First-principles data

compound	symmetry	system	functional	remark	result
amorphous Ta2O5 surface with OH at an areal density of 4.7 nm⁻²	-	Hf atom (in C8H26HfN4; bonded to 4 N, and to 2 O of the surface) of reacted Hf(NMe2)4 (turned into C8H26HfN4 (with H2 from the slab, on O)), surface coverage 0.79 nm⁻²	HSE06 ΔSCF on r2SCAN+rVV10 geometries	not checked against measurements; one small patch, and a learned potential made the glass; the surface is metastable, as it has a lower form; other products may be lower; less sure for a transition metal in a compound	ΔEb(Hf 4f7/2) with respect to Hf with 4 N nearest neighbors in gaseous Hf[N(CH3)2]4 0.85 eV
m-HfO2	-	V_Hf–V_O, O sublattice position coordinated by 3 Hf atoms, mean separation 2.08 Å, total spin magnetization 1 μB (charge state -1), 0 μB (charge state -2)	DFT-r2SCAN	one charge is never the lowest (negative U); the host also self-traps holes; such energies were too low in their lab check	E_opt (vertical), hole photoionization to the valence band from charge -1 2.20 eV
β-phase Si3N4 (0001) surface with areal densities of 6.0 NH2/nm² and 6.0 NH/nm²	-	band of the scissor of NH2 bonded to Si (5 modes per cell) at the reacting site before the step Ru(dmbd)(CO)3 → Ru(dmbd)(CO)2* + CO (dmbd = 2,3-dimethylbutadiene), in-plane cell area of 1.5 nm²	DFT-PBEsol	such values missed their lab check in r2SCAN+rVV10	intensity-weighted ⟨ν̃_harm⟩ 1445 cm⁻¹
gas-phase reaction CHCCHCCO → CHCCCCO + H	-	-	a collision-limit estimate on ωB97M(2)//PBE0-D3(BJ) with Lindemann falloff	not checked against measurements	upper-limit log10 k (k in s⁻¹) at 300 °C with 100 Pa of N2 as bath gas -15.1
wurtzite GaN	P63mc	interstitial Au, charge 0, spin 1/2, about C1 symmetry, nucleus: N with 3 Ga at 1.92 to 1.95 Å and 1 Au at 2.04 Å, 2.7 Å from the atom with the most spin	DFT-HSE06	-	nitrogen-14 hyperfine interaction tensor eigenvalue closest to zero 26.4 MHz; intermediate-magnitude principal value of the ¹⁴N hyperfine tensor 26.5 MHz; ¹⁴N hyperfine A-tensor eigenvalue with the largest absolute value 44.6 MHz; core-polarization contribution to the ¹⁴N isotropic hyperfine coupling constant -5.75 MHz
O-site C with added H close to the a-Al2O3/a-InGaZnO4 interface	-	2.8 Å into the a-InGaZnO4 from interface 1	DFT-HSE06	one site in one model; includes a wider rearrangement of the stack; an unsure charge correction; the passivant doesn't stay bonded at the defect; its depth differs with its charge; not checked against measurements	energy gain on capture of a free H atom (positive if bound), Fermi level at the a-InGaZnO4 valence band maximum 5.22 eV; binding energy of H relative to a free H atom (positive if bound), Fermi level at midgap of amorphous InGaZnO4 3.91 eV; binding energy Eb referenced to an isolated H atom, positive for a bound state, for the Fermi level at the conduction band minimum of amorphous InGaZnO4 2.59 eV
gas-phase dissociative ionization e⁻ + Ti(NHtBu)(OMe)3 → Ti(NHtBu)(OMe)2 + OCH3⁺ (rearranged) + 2 e⁻	-	-	PBE0-D3(BJ)//ωB97X-D3(BJ)	not checked against measurements	Eth (thermochemical, 0 K) 11.27 eV
O3≡Si• dangling bond near the SiO2/Si(110) interface	-	4.3 Å into the amorphous SiO2 from interface 2, total charge 0, reaction: Si-H + H2O → Si-OH + H2	r2SCAN+rVV10 + transition-state theory with a kT/h prefactor	one path at one site in one model; may include a change elsewhere in the stack; the reactants have a lower arrangement; not checked against measurements	log10 of the forward rate constant (s⁻¹) from the ZPE-corrected barrier at 125 °C 4.0; log10 of the forward rate constant (s⁻¹) from the ZPE-corrected barrier at 400 °C 7.9